Calculated properties

HSE06 run on ordered In₀.₅Ga₀.₅As [I4̄2d], (110)-oriented surface, 8.3 Å film finished: mean distance to the closest neighbouring atom = 2.492 Å, film thickness (nucleus to nucleus) = 6.952 Å, minimum interatomic distance = 2.427 Å
BEEF-vdW run on Sr2IrCu3Ga4 [P-4m2], neutral Ga interstitial, 30-atom cell finished: electronic DOS in a window of about ±0.4 eV centered on the Fermi energy = 0.441 states/eV per atom
PBEsol run on AcSrO₂I [I4mm] finished: elastic constant C44 = 7.01 GPa, Poisson's ratio (Voigt–Reuss–Hill average) = 0.291, longitudinal sound speed in the polycrystalline material = 3.034 km s⁻¹, speed of sound (shear waves, polycrystal) = 1.647 km s⁻¹, θD from the mean sound velocity = 187.6 K
HSE06 run on TlAsSe₃ [P2₁], (100)-oriented surface, 14.3 Å film finished: calculated direct gap Eg,dir = 1.525 eV
HSE06 run on Nb₅Te₄ [I4/m], (101)-oriented surface, 6.8 Å film (remark: doubtful: it includes the strain energy of another functional's geometry) finished: γ_surf = 1.09 J/m²
r2SCAN run on ordered V₃W₀.₅Mo₀.₅ [Amm2], tantalum substitutional on molybdenum (Ta_{Mo}), 1 in 4 finished: ΔE_sub = 0.47 eV
vdW-DF3-opt1 run on W₄VNb₅ [P4/mmm] finished: electronic DOS in a window of about ±0.2 eV centered on the Fermi energy = 0.857 states/eV per atom
LDA run on In₂FeY₆ [P6̄2m], aluminum substitutional on indium (Al_{In}), 1 in 6 finished: electronic DOS in a window of about ±0.4 eV centered on the Fermi energy = 1.376 states/eV per atom, M_tot per cell = 0.083 Bohr magnetons, largest single-site spin moment (m_max) = 1.137 Bohr magnetons
HISS run on Zn₂Cu₂Ca [I4/mmm] finished: electronic DOS in a window of about ±0.4 eV centered on the Fermi energy = 0.352 states/eV per atom
HSE06 run on Ti₃SeO₈ [P1], sulfur substitutional on oxygen (S_{O}) (site 3 of 8), 1 in 24 finished: lattice parameter a = 5.248 Å, lattice constant b = 5.392 Å, lattice parameter c = 6.262 Å, mean distance between the dopant and its 2 nearest neighbours = 2.341 Å, volume change per atom = 3.477 %
PBEsol run on NiHf₆Se₂ [P6̄2m] (remark: without LO-TO splitting) finished: highest phonon wavenumber at q = 0 (without LO–TO splitting) = 225 cm-1
r2SCAN run on MgSn2 [C2/m], (110) surface, 9.2 Å film finished: electronic DOS in a window of about ±0.2 eV centered on the Fermi energy = 0.471 states/eV per atom